First-principles data

We ran r²SCAN+rVV10//rev-vdW-DF2 on RhCl(CO)* dissociation to Rh(CO)* + Cl* at the (111) surface of rhodium (remark: the same calculation in rev-vdW-DF2 missed its lab check; the slab's lower magnetic state isn't used) and found that its E_TS − E_IS, with the adsorbed reactant as initial state is 0.44 eV.